1. isolated Sn adatom at the B-type step (triangular microfacet) on Ir(111): transition-state theory on PBEsol with r2SCAN+rVV10's prefactor (remark: the same calculation in r2SCAN+rVV10 missed its lab check on barriers; only a scale, as the barrier is under 3 kT) rate per path of hopping on the terrace (400 °C) 1.3e+11 s⁻¹